Computed values

PbSi$_{3}$GeC$_{5}$ in R3m, No. 160 by r²SCAN+rVV10 (remark: doubtful: it includes the strain energy of another functional's geometry) → enthalpy of mixing ΔH$_{mix}$ from the R3m end members PbSi$_{4}$C$_{5}$ and PbGe$_{4}$C$_{5}$ 2.863 meV/atom
PbSiGe$_{3}$C$_{5}$ in R3m, No. 160 by DFT-PBEsol → enthalpy of mixing ΔH$_{mix}$ from the R3m end members PbSi$_{4}$C$_{5}$ and PbGe$_{4}$C$_{5}$ 10.39 meV/atom